Simulation summary

fluorinated monoclinic HfO2(-111), with 18.3 F per nm², recoil ejection of F from the surface, kick along the outward normal to the F atom, which has 2 F-Hf bonds to the surface and lies 0.78 Å below the highest atom, 1.31 nm² cell at 0 K, one trajectory after a recoil of 8.674 eV by r2SCAN molecular dynamics → greatest force pulling the F back 3.93 eV/Å, rise of the F at the greatest force 0.80 Å, angle of its flight from the normal (as the F comes clear) 14 degrees, kinetic energy of its lateral motion (as the F comes clear) 0.10 eV, kinetic energy of the slab (as the F comes clear) 0.54 eV, largest displacement in the slab (as the F comes clear) 0.59 Å
H-terminated Si(100)-(2×1) (initially one H per dimer atom) with 3.4 H atoms per nm² replaced by F, recoil ejection of F from the surface, kick along the outward normal to the F atom, which has 1 F-Si bond to the surface and is outermost, 1.18 nm² cell at 0 K, one trajectory after a recoil of 6.824 eV by r2SCAN molecular dynamics → greatest force pulling the F back 3.97 eV/Å, rise of the F at the greatest force 0.45 Å, angle of its flight from the normal (as the F comes clear) 18 degrees, kinetic energy of its lateral motion (as the F comes clear) 0.08 eV, kinetic energy of the slab (as the F comes clear) 0.32 eV, largest displacement in the slab (as the F comes clear) 0.45 Å
initially bare TiN(100), then modified (added F: 1.4 per nm²), recoil ejection of F from the surface, kick along the outward normal to the F atom, which has 1 F-Ti bond to the surface and is outermost, 0.71 nm² cell at 0 K, one trajectory after a recoil of 6.416 eV by r2SCAN molecular dynamics (remark: the fragment may still share charge with the slab where its flight was stopped) → greatest force pulling the F back 2.87 eV/Å, rise of the F at the greatest force 0.54 Å, angle of its flight from the normal (as the F comes clear) 0 degrees, kinetic energy of its lateral motion (as the F comes clear) 0.00 eV, kinetic energy of the slab (as the F comes clear) 0.19 eV, largest displacement in the slab (as the F comes clear) 0.10 Å